DFT results

DFT (r2SCAN) predicts that a neutral Cs vacancy (site 2 of 2) in Cs2Na3LiAs2 [Pm] (32-atom cell) (remark: doubtful) has a net magnetic moment of the simulation cell (spin only) of 0.499 μB and a largest atomic spin magnetic moment of 0.082 μB.
DFT (r2SCAN) predicts that the (010) surface of Co5PdNi6 [Cmmm] (5.2 Å film) has a magnetic moment of 1.24 μB/atom.
r²SCAN+D3(BJ) gives Te on the S site (next to 2 Mo and 1 V) in ZrMo2VS8 [Pmm2] (1-in-16 replacement) a N(E) within ~0.4 eV of E_F of 0.509 states/eV per atom.
DFT (PBEsol) gives the (001) face of W3Ag2 [C2/m] (slab thickness = 7.9 Å) a N(E) within ~0.2 eV of E_F of 0.919 states/eV per atom.
SCAN predicts that the (100) face of Pb5CdS6 [C2/m] (slab thickness = 10.1 Å) has an electron affinity of 4.38 eV.
BEEF-vdW gives Ti4Ge2SnPb [P2/m] a N(E) within ~0.4 eV of E_F of 0.700 states/eV per atom.
DFT (r2SCAN) gives Hf substituting for Ti (14-fold site) in Ti3Co4Zn [R-3m] (1 in 12) a lattice parameter a of 4.170 Å, a c-axis length of 20.49 Å, a ⟨d⟩ from the doped site to its 14 NNs of 2.766 Å and a change in cell volume per atom of 1.330 %.
DFT (r2SCAN) gives Mn on the Mg site in MgYIn [P31m] (1-in-9 replacement) a N(E) within ~0.4 eV of E_F of 0.316 states/eV per atom, a spin polarization near the Fermi level of -16.97 %, a net magnetic moment of the simulation cell (spin only) of 4.771 μB and a largest atomic spin magnetic moment of 4.117 μB.
HISS gives the (10-10) face of Ba2MgSn6 [P-3m1] (slab thickness = 12.0 Å) a workfunction of 2.91 eV.
SevenNet-l3i5+D3(BJ) (machine-learned potential) predicts that the neutral Sc vacancy (site 1 of 2) in YScN2 [C2/m] (supercell size: 32 atoms, reference: pure elements) has a formation enthalpy of 8.41 eV.
DFT (r2SCAN) gives the (100) face of SrFeB [P4/nmm] (slab thickness = 5.5 Å) a N(E) within ~0.2 eV of E_F of 0.587 states/eV per atom, a spin polarization near the Fermi level of -3.18 % and a largest atomic spin magnetic moment of 2.173 μB.
WC gives the (11-20) face of BaAuO2 [R-3m] (slab thickness = 10.4 Å) (remark: doubtful: it includes the strain energy of another functional's geometry) a γ_surf of 0.45 J m-2.
SevenNet-l3i5 (machine-learned potential) predicts that Pt4Au5 [I4/mmm] has a K_0 of 178 GPa.
DFT (LDA) gives Ba3Zn2Ge2 [Immm] a N(E) within ~0.4 eV of E_F of 0.603 states/eV per atom.
TASK predicts that a nanosheet of MgTe [R-3m] (3 layers thick) has an electron affinity of 2.08 eV.
hybrid DFT (HSE06) gives the (001) face of KAs [P2_12_12_1] (slab thickness = 17.3 Å) an ionization potential of 2.20 eV.
BEEF-vdW gives Sr2O5I [C2] a theoretical VBM–CBM gap of 0.00 eV.
DFT (PBEsol) gives Fe6CoPd [R-3m] a N(E) within ~0.4 eV of E_F of 0.835 states/eV per atom, a spin polarization near the Fermi level of -34.55 % and a largest atomic spin magnetic moment of 2.790 μB.
DFT (PBEsol) gives the neutral Rh vacancy in C15 YbRh2 (Yb-rich environment, 24 atoms per supercell) (remark: doubtful) a formation enthalpy of 1.11 eV.
HSE12 predicts that N-phase NaNbO3 has a theoretical largest spacing between adjacent energy levels near the Fermi level of 4.758 eV and a theoretical energy gap between occupied and unoccupied states of 4.758 eV. In experiments on NaNbO3 (perovskite, Pbcm), the band gap is 3.3 eV.
PET-OMat-S (machine-learned potential) gives La substituting for Zr in Zr2Si [I4/mcm] (1 in 16) a substitution energy E_sub of 1.56 eV.
DFT (r2SCAN) predicts that S on the Se site (site 3 of 6) in Hf2Se3 [Cc] (1-in-24 replacement) has a lattice parameter a of 11.15 Å, a b of 6.448 Å, a c-axis length of 13.03 Å, a ⟨d⟩ from the doped site to its 4 NNs of 2.506 Å and a change in cell volume per atom of -0.376 %.
SCAN+rVV10 gives the neutral La vacancy in La2Ag3GaAl4 [P-4m2] (supercell of 30 atoms) a N(E) within ~0.4 eV of E_F of 0.462 states/eV per atom.
DFT (r2SCAN) predicts that Al26TeP27 [F-43m] has a lattice parameter a of 16.51 Å.